First-principles data

rhombohedral ordered Cd₀.₂Zn₀.₈S₀.₄Te₀.₆ (space group R3m), +0.8% isotropic strain within the (101̄0) plane
functional: HSE06
V/N: 26.7 Å^3/atom

Nb₂CSb MAX phase (space group P6₃/mmc)
functional: PBEsol
density of states N(E) averaged over approximately EF ± 0.2 eV: 0.559 states/eV per atom
Voigt–Reuss–Hill shear modulus: 81.21 GPa
VRH-averaged elastic modulus E: 213.2 GPa
stiffness matrix element C11: 267.3 GPa
stiffness matrix element C12: 132.2 GPa
stiffness matrix element C13: 157.1 GPa